Compound	System	Method	Remark	Energy of the 0/-1 transition level relative to the valence-band edge of InP [eV]
oxygen vacancy (V_O) close to the interface of indium-terminated InP(001) with Al2O3	0.1 Å into the amorphous Al2O3 from interface 1, the upper cation-terminated (001) face of InP against Al2O3	TASK	one site in one model; includes a wider rearrangement of the stack; the same calculation in HSE06 missed its lab check	1.62